Formula; Symmetry; System; Theory; Result
Rb4Th2(P2Se6)3; P-1; -; r²SCAN+rVV10; ΔH_f -0.90 eV atom⁻¹
Tc5Si3; I4/mcm; spin-orbit: if heavy; anisotropic Eliashberg theory in r²SCAN; anisotropic Migdal–Eliashberg critical temperature T_c (r²SCAN, SOC-corrected where applicable) 12.1 K
CdGa2SnP4; P-42m; -; r²SCAN+rVV10; cell volume per atom 22.5 Å^3/atom
Li5Ag4Sb3; P3m1; -; r²SCAN; ΔH_f -0.40 eV atom⁻¹
Rh3SbS6; R3; -; r²SCAN; ΔH_f -0.44 eV atom⁻¹
Ga3AlO6; R3; -; r²SCAN; incompressibility 240 GPa
BaMn2Te6; I4/mmm; -; r²SCAN+rVV10, from the optical spectrum; Drude plasma frequency 5.62 eV
BaSr2CaSnSeS4; P1; -; r²SCAN+rVV10; ΔH_f -2.03 eV atom⁻¹
NaSr2Y2AsS4; C2/m; -; r²SCAN; net magnetization 0.00 Bohr magnetons per atom
RbSnGe2As3; Pnma; -; r²SCAN; net magnetization 0.00 Bohr magnetons per atom
LaTiO2N; I212121; gap: HSE06, wavelength: 589, thickness: 500; r²SCAN; theoretical Kane energy at the minimum direct band gap 0.84 eV
CsRbCdSnTe4; Fdd2; -; HSE; "theoretical minimum vertical gap between the valence and conduction bands 1.61 eV; theoretical fundamental gap including spin–orbit effects 1.40 eV"